compound & system & functional & remark & Si-Si distance in the transition state (breaking bond) [Å] & magnitude of the transition state's imaginary frequency (rigid slab) [cm-1] & net Bader charge on the adsorbate in the transition state [e] & zero-point correction to the forward barrier [eV] \\
\hline
surface reaction Si2Cl6(a) → 2 SiCl3(a) on Si-terminated TaSi2 (10-12) precovered with 6.5 Br per square nanometre & slab cell with a surface area of 1.53 nm² & rev-vdW-DF2 & the surface itself rearranges; the layer rearranges into a higher form than its reference, and a lower one may exist; further bonds break past the saddle & 2.83 & 22 & -0.78 & -0.05 \\